Calculated properties

compound & space group & case & theory & result \\
\hline
CoIr$_3$(111) slab & C2/m, no. 12 & terminated by CoIr$_3$ over CoIr$_3$ & r2SCAN & shift of the outer Ir atoms toward the vacuum, relative to the slab midplane -0.05 Å; shift of the outer Co atoms toward the vacuum, relative to the slab midplane -0.08 Å \\
LiRh(0001) slab & P$\bar{6}$m2, no. 187 & terminated by half a plane of Li over Rh & r2SCAN & shift of the outer Li atoms toward the vacuum, relative to the slab midplane -0.27 Å \\
BaCa2Si3O9 & P-1 & (010) surface, ending in O (out of SiO) over BaO, Si (out of SiO) and O & r2SCAN & shift of the outer O atoms toward the vacuum, relative to the slab midplane -0.11 Å \\
Ba3Fe2O5Te & P4/mmm & (001) surface, ending in half a plane of Te over Ba & r2SCAN & shift of the outer Te atoms toward the vacuum, relative to the slab midplane -0.35 Å \\
DyCrB$_4$(211) slab & Pbam, no. 55 & terminated by DyCrB$_4$ over DyCrB$_4$ & r2SCAN & shift of the outer Dy atoms toward the vacuum, relative to the slab midplane 0.08 Å; shift of the outer Cr atoms toward the vacuum, relative to the slab midplane -0.07 Å \\
SrAg$_2$SiSe$_4$(010) slab & I222, no. 23 & terminated by 2 Se over SrAg$_2$Si & r²SCAN+rVV10 & shift of the outer Se atoms toward the vacuum, relative to the slab midplane 0.10 Å \\
MnCo$_6$Al$_5$(001) slab & Cmmm, no. 65 & terminated by half a plane of Al over 3 Co & r2SCAN & shift of the outer Al atoms toward the vacuum, relative to the slab midplane -0.06 Å \\
Gd$_2$Au$_2$Sn(100) slab & P4/mbm, no. 127 & terminated by half a plane of Sn over Au & r2SCAN & shift of the outer Sn atoms toward the vacuum, relative to the slab midplane -0.29 Å \\
hollandite KV$_4$O$_8$(110) slab & - & terminated by half a plane of K over O & r2SCAN & shift of the outer K atoms toward the vacuum, relative to the slab midplane -0.33 Å \\
Ir$_3$Si$_5$(010) slab & P2$_1$/c, no. 14 & terminated by Si over half a plane of Ir$_2$Si$_2$ and 2 Ir & r2SCAN & shift of the outer Si atoms toward the vacuum, relative to the slab midplane -0.42 Å \\
alpha-VO(TeO$_3$) & - & (001) surface plane, terminated by O over OTe & r²SCAN+U & shift of the outer O atoms toward the vacuum, relative to the slab midplane -0.03 Å \\
In$_2$Sn$_2$S$_3$(221) slab & C2/c, no. 15 & terminated by S over S and In$_4$Sn$_4$S$_2$ & r²SCAN+rVV10 & shift of the outer S atoms toward the vacuum, relative to the slab midplane -0.11 Å \\
CaFeOSe(130) slab & Cmc2$_1$, no. 36 & terminated by O over Fe & r2SCAN & shift of the outer O atoms toward the vacuum, relative to the slab midplane -0.38 Å \\
La3NS3 & Pnma & (001) surface, ending in half a plane of S over S & r2SCAN & shift of the outer S atoms toward the vacuum, relative to the slab midplane -0.17 Å \\
AuTaTe$_5$(010) slab & Cmcm, no. 63 & terminated by Te over 4 Te & r²SCAN+rVV10 & shift of the outer Te atoms toward the vacuum, relative to the slab midplane 0.00 Å \\
Ca$_3$CrN$_3$(110) slab & Cmcm, no. 63 & terminated by Ca over N and Ca & r2SCAN & shift of the outer Ca atoms toward the vacuum, relative to the slab midplane 0.08 Å \\
YCoGe(001) slab & Pnma, no. 62 & terminated by Y over Ge & r2SCAN & shift of the outer Y atoms toward the vacuum, relative to the slab midplane -0.42 Å \\
Ti$_3$Pt$_5$(011) slab & Ibam, no. 72 & terminated by half a plane of Pt over half a plane of Pt and Pt & r2SCAN & shift of the outer Pt atoms toward the vacuum, relative to the slab midplane -0.25 Å \\
Mo$_5$Ge$_3$(100) slab & I4/mcm, no. 140 & terminated by Mo over Ge & r2SCAN & shift of the outer Mo atoms toward the vacuum, relative to the slab midplane -0.42 Å \\
CrTi$_3$S$_6$(10$\bar{1}$0) slab & R$\bar{3}$, no. 148 & terminated by CrTi$_3$S$_6$ over CrTi$_3$S$_6$ & r2SCAN & shift of the outer Cr atoms toward the vacuum, relative to the slab midplane -0.31 Å; shift of the outer Ti atoms toward the vacuum, relative to the slab midplane -0.43 Å \\
SmSF(100) slab & P4/nmm, no. 129 & terminated by half a plane of SmSF over SmSF & r2SCAN & shift of the outer F atoms toward the vacuum, relative to the slab midplane 1.24 Å; shift of the outer Sm atoms toward the vacuum, relative to the slab midplane 0.15 Å; shift of the outer S atoms toward the vacuum, relative to the slab midplane 0.02 Å \\
pseudowollastonite-type strontium germanate(10$\bar{1}$) slab & - & terminated by O over Sr & r2SCAN & shift of the outer O atoms toward the vacuum, relative to the slab midplane -0.11 Å \\
SbTeSe & C2/m & (20-1) surface, ending in SbTeSe over SbTeSe & r²SCAN+rVV10 & shift of the outer Sb atoms toward the vacuum, relative to the slab midplane 0.02 Å; shift of the outer Te atoms toward the vacuum, relative to the slab midplane -0.03 Å; shift of the outer Se atoms toward the vacuum, relative to the slab midplane -0.01 Å \\
Ba$_2$Au$_3$(010) slab & Cmcm, no. 63 & terminated by Ba over Au & r2SCAN & shift of the outer Ba atoms toward the vacuum, relative to the slab midplane 0.02 Å \\